HSE06+D3 run on GaInSeTe (#156), ultrathin sheet, 2-layer-thick film finished: cleavage energy = 0.19 J/m²
HSE06+D3 run on InBiS (C2/m), sheet, 5 layers finished: cleavage energy = 0.27 J/m²
r2SCAN+D3(BJ)-ATM run on ZrF4 (Ccce), sheet, 2 layers finished: cleavage energy = 0.20 J/m²
r2SCAN+D3(BJ) run on monoclinic GaTe (C2/m), sheet, 1 layer finished: cleavage energy = 0.26 J/m²
r2SCAN+D3(BJ) run on MoTaS₂Se₂ (#26), ultrathin sheet, 1 monolayer finished: cleavage energy = 0.45 J/m²
rev-vdW-DF2 run on MgWO4 (C2/c), sheet, 2 layers finished: cleavage energy = 0.32 J/m²
PET-OMat-S+D3(BJ) (machine-learned potential) run on Sn₃Zr₂Se₁₀ (#12), ultrathin sheet, 2-layer-thick film finished: cleavage energy = 0.41 J/m²
r2SCAN+rVV10 run on platinum(IV) sulfide (#61), ultrathin sheet, 3-layer-thick film finished: cleavage energy = 0.40 J/m²
rev-vdW-DF2 run on CdCl2-type cobalt(II) chloride, ultrathin sheet, 1 monolayer finished: cleavage energy = 0.24 J/m²
PET-OMAD-S+D3(BJ) (machine-learned potential) run on In3GaSe4 (Cm), sheet, 2 layers finished: cleavage energy = 0.51 J/m²
rVV10 run on ZnTeMoO₆ (#18), ultrathin sheet, 2-layer-thick film finished: cleavage energy = 0.57 J/m²
DFT-LDA run on α-stannous oxide (#129), ultrathin sheet, 3-layer-thick film finished: cleavage energy = 0.50 J/m²